EuAg23MgRh7F48 in P1, triclinic / r²SCAN (remark: the magnetic order is undecided) / net magnetization 0.08 Bohr magnetons per atom
AgFeO3 in Pnma, orthorhombic / r2SCAN+U / net magnetization 0.00 Bohr magnetons per atom